compound & space group & system & theory & remark & result & expt. \\
\hline
In$_{5}$Zn$_{2}$Zr$_{3}$Hf & #6 & - & r2SCAN+SOC & - & volume 20.7 Å³/atom & - \\
MgO2 & Pa-3 & Pt substituting for Mg, 25% Pt & r2SCAN & - & net spin moment of the cell 2.002 μB; largest spin moment on one atom 0.332 μB & - \\
MnKF$_{4}$ & #14 & - & r2SCAN & - & largest spin moment on one atom 3.416 μB & ordered moment = 3.06 μB (for Mn, low temperature, neutron diffraction) \\
o-HfO$_{2}$ & #29 & - & HSE06 & - & calculated widest gap near the Fermi level 6.085 eV; calculated gap between filled and empty levels 6.085 eV & HfO2 (monoclinic, P21/c): band gap = 5.7 eV \\
ordered Sr$_{0.5}$Ca$_{0.5}$Ir$_{2}$In$_{2}$ & #65 & - & LDA & - & volume 21.3 Å³/atom & - \\
GaBNP & - & isolated sheet & HSE06 & - & electron affinity 3.66 eV & - \\
PtCo$_{4}$Fe & #191 & (10$\bar{1}$0) slab, film 3.5 angstroms in thickness & PBEsol & - & mean distance to the nearest neighbour 2.248 Å; distance between the film's outermost nuclei 2.116 Å; shortest distance between two atoms 2.116 Å & - \\
MnFeAl2 & - & (110) film, about 8 Å thick, with Co for the outermost Fe & PBEsol & - & density of states within about 0.2 eV of the Fermi level 0.771 states/eV per atom; spin polarisation near the Fermi level -46.61 %; largest spin moment on one atom 2.932 μB & - \\
ZrSiP$_{2}$ & #6 & Sn$_{\mathrm{Si}}$, dopant: Sn, 25% & HSE06 & - & density of states within about 0.4 eV of the Fermi level 0.045 states/eV per atom & - \\
Cu$_{3}$AsSe$_{4}$ & #31 & Se$_{\mathrm{i}}^{0}$, 32-atom supercell, referenced to the pure elements & HSE06 & doubtful: it includes the strain energy of another functional's geometry & formation energy 2.60 eV & - \\
L12 Pt$_{3}$Co & - & (111) slab, film 6.6 angstroms in thickness & PBEsol & - & density of states within about 0.2 eV of the Fermi level 1.528 states/eV per atom; spin polarisation near the Fermi level -51.65 %; largest spin moment on one atom 2.086 μB & - \\
In$_{5}$Y$_{4}$Se$_{3}$ & #12 & - & PBEsol & - & formation energy -0.94 eV/atom & - \\
Ca2HgBr6 & C2/m & sheet, 4 layers & LDA & - & ionization energy 7.28 eV & - \\
MgTl2Cl4 & C2/m & O substituting for Cl (2-fold site), 12.5% O & r2SCAN & - & net spin moment of the cell 1 μB; largest spin moment on one atom 0.833 μB & - \\
ordered Sr$_{0.5}$Ca$_{0.5}$AuZn & #164 & (11$\bar{2}$0) slab, film 9.0 angstroms in thickness & HSE12s & doubtful: it includes the strain energy of another functional's geometry & surface energy 0.76 J/m2 & - \\
MgAu2Ga & P63/mmc & In substituting for Ga, 1 in 8 & optB86b-vdW & doubtful: it includes the strain energy of another functional's geometry & substitution energy 0.28 eV & - \\
Pd$_{3}$U$_{3}$Sb$_{4}$ & #220 & - & PBEsol+SOC & doubtful: the moment doesn't fit the electron count, so bands are partly filled on this k-mesh & largest spin moment on one atom 1.600 μB; largest orbital moment on one atom, in size 2.670 μB & - \\
MnGe$_{4}$Se$_{5}$ & #79 & - & optPBE-vdW & doubtful: the gap is so narrow that the bands may be inverted & mean electron effective mass 0.14 m_e & - \\
NbBiO$_{4}$ & #15 & (010) slab, film 16.8 angstroms in thickness & PBEsol & - & ionization energy 7.37 eV & - \\
CuSc$_{2}$Y & #63 & (110) slab, film 4.2 angstroms in thickness & HSE06 & - & work function 3.04 eV & - \\
TiAl$_{4}$GeO$_{10}$ & #38 & Ti$_{\mathrm{Al}}^{0}$ (site 2 of 2), cell size N$_{atoms}$ = 48 & r2SCAN+D3(BJ) & - & calculated widest gap near the Fermi level 3.411 eV; calculated gap between filled and empty levels 0.241 eV & - \\
Ga$_{2}$MoTa$_{3}$C$_{2}$ & #156 & - & r2SCAN+SOC & - & formation energy -0.49 eV/atom & - \\
Hg3S2Se & P3m1 & (11-20) surface, 4.2 Å film & PET-OMat-S+D3(BJ) (machine-learned potential) & - & surface energy 0.28 J/m2 & - \\
Cd2Zn6S5Se3 & P3m1 & neutral Se-on-S antisite (site 2 of 5), 48-atom cell, from the pure elements & r2SCAN+SOC & doubtful: it includes the strain energy of another functional's geometry & formation energy 0.19 eV & - \\